The (100) surface of PbSn4S5 (I4) (13.7 Å film) was studied in DFT-r2SCAN, where its E_vac − E_VBM equals 4.4 eV.

cubic CaZrF6 (No. 225) was studied in DFT-HSE06, where its theoretical band gap equals 9.3 eV.

Ir2AuZn3 (110) (No. 123) (8.7 Å film) was studied in DFT-HSE06, where its theoretical band gap equals 0.0 eV.

Within DFT-HSE06, substitutional Sn on the Ir site in Mo3Ir (No. 223) (1 in 8) is found to have a density of states within about 0.4 eV of the Fermi energy of 0.807 states/eV per atom.